Q: What does r2SCAN+rVV10 give for Ca adatom on a free-standing 1T-PtSe2 monolayer containing a single top-layer Se vacancy (at the transition state for passing through)?
A: The deformation energy of the sheet is 4.93 eV.

Task: estimate the r2SCAN+rVV10 result for one Cl atom on suspended h-BN monolayer with a four-atom hole around a removed N and its three neighbours, 6 rim dangling bonds each capped by one H (at the transition state for passing through).
Answer: deformation energy of the sheet 0.65 eV and net spin moment 1 μB